Computed values

- Ba3InN [P-1]: r²SCAN+rVV10 field gradient Vzz (In) 8.43 ×10²¹ V/m², field gradient's asymmetry (In) 0.66, quadrupole coupling size (In) 157 MHz, highest NQR line (In) 25.3 MHz, field gradient Vzz (N) 0.58 ×10²¹ V/m², field gradient's asymmetry (N) 0.46
- KPbNiF6 [P312]: r²SCAN+U shifted to the HSE06 gap computed onset above band gap 0.40 eV, onset of direct absorption at 10 per μm 1.57 eV, direct absorption at 589 nm 0.00 per μm, efficiency of an ideal solar cell 0.5 μm thick by direct absorption 4.8 %
- InRhF6 [C2/m]: hybrid DFT (HSE06) computed band gap 4.01 eV
- BaSr2MgO [P4/mmm]: r²SCAN+rVV10 states at the Fermi level 0.58 per eV per atom
- Sc6Si2AsSe3 [C2/m]: DFT (r2SCAN) electrons per atom (filled shells, Sc 3d) 1.8, band centre from the Fermi level (filled shells, Sc 3d) -2.79 eV, electrons per atom (filled shells, Si 3p) 3.4, band centre from the Fermi level (filled shells, Si 3p) -1.96 eV, electrons per atom (filled shells, As 4s) 1.6, band centre from the Fermi level (filled shells, As 4s) -11.39 eV
- RbCr(SO4)2 [P-3]: r²SCAN+U quadrupole coupling size (Cr) 2.93 MHz, highest NQR line (Cr) 1.46 MHz, field gradient Vzz (S) -3.20 ×10²¹ V/m², field gradient's asymmetry (S) 0.00, quadrupole coupling size (S) 5.37 MHz, highest NQR line (S) 2.68 MHz
- Ta6MnAl6 [R-3m]: DFT (r2SCAN) log moment slope with log volume 1.21, hydrostatic bulk modulus 172 GPa
- LaPt2GeSi [P4/nmm]: DFT (r2SCAN) permittivity at 633 nm (ε1) -3.7, permittivity at 633 nm (ε2) 12
- Rb2CrSnF6 [C2/m]: hybrid DFT (HSE06) computed least direct gap 3.38 eV, computed band gap with spin-orbit coupling 3.24 eV
- Na2(BrO3)(ClO3) [P21]: DFT (r2SCAN) nearest neighbours (Cl–O) 1.49 Å, nearest neighbours (Br–O) 1.66 Å, nearest neighbours (Na–O) 2.35 Å
- RbCuMgCl6 [C2]: hybrid DFT (HSE06) computed least direct gap 1.53 eV, computed band gap with spin-orbit coupling 1.37 eV
- La6FeAg2 [P21/c]: DFT (r2SCAN) resistivity times mean free path along worst axis 32.6 ×10⁻¹⁶ Ω m²